Compound, Space group, experiment, Functional, Remark, ΔH_f [eV/atom]
cubic vanadium carbide, -, "formation enthalpy -102 kJ/mol, or -0.529 eV/atom (NaCl type, 298 K)", PBEsol, -, -0.51
Cd8Mg, "I4/mmm, tetragonal", -, PET-OMAD-S (machine-learned potential), -, -0.03
Fe2NbTi3, "P4/mmm, tetragonal", -, LDA, -, -0.35
β-Mg2P2O7, C2/m, -, HSE06, doubtful: it includes the strain energy of another functional's geometry, -2.72
AlIn2Sb3, "Cm, monoclinic", -, PBEsol, -, -0.07
Al6MoRu2, "Fmmm, orthorhombic", -, MS0, -, -0.52
Ge2PdPtTa2, "Pmc21, orthorhombic", -, MACE-MPA-0 (machine-learned potential), -, -0.43
Mg3STe4Zn2, "R3m, rhombohedral", -, PBEsol, -, -0.67
ZrNb2SiC4, R3m, -, r2SCAN, -, -0.38
LaLiGa, P63/mmc, -, PBEsol, -, -0.35
AuMg4PdPt2, "R-3m, rhombohedral", -, PBEsol, -, -0.72
AuINi2O6, "R3, rhombohedral", -, PBEsol, doubtful, -0.34
Mn2NbZr, "P4/mmm, tetragonal", -, SevenNet-0 (machine-learned potential), -, -0.09
CrCo, R-3m, -, RPA@r2SCAN, -, 0.20
MoTa3W2, "Cmmm, orthorhombic", -, LDA, doubtful: it includes the strain energy of another functional's geometry, -0.12
LuNSc2Zn, "P4/mmm, tetragonal", -, PBEsol, -, -0.99
BeCd6Se7, "R3, rhombohedral", -, PBEsol, -, -0.58
ZrWV2C4, C2/m, -, r2SCAN+D3(BJ), -, -0.49
AgZn5, "P4/mmm, tetragonal", -, HSE06, -, 0.00
Sn3Y2, "Cmcm, orthorhombic", -, HSE06, -, -0.56
Cu2In3Pd2Sn, "Pmm2, orthorhombic", -, r2SCAN, -, -0.21
hexagonal iron germanide, -, -, PBEsol, -, -0.20
ordered FeSn0.5Si0.5, "P4/mmm, tetragonal", -, MS-B86bl, -, 0.01
AlInPd2Ta2, "P-4m2, tetragonal", -, HSE06, -, -0.27